Computed values

[r²SCAN] V4CaSr3O12 [I4/mmm]: average volume per atom = 11 Å3/atom